Calculated properties

an O vacancy with added H near the interface of amorphous HfO2 on amorphous SiO2 (model 2), 1.0 Å into the amorphous HfO2 from interface 1 | r2SCAN (remark: one site in one model; a lower structure may be missing; the passivant doesn't stay bonded at the defect; a nearby site is lower; a lower state of another sort isn't counted; its depth differs with its charge; not checked against measurements) | binding energy of H relative to interstitial H at 5.0 Å into the amorphous HfO2, positive for bound, E_F at the a-HfO2 VBM 0.13 eV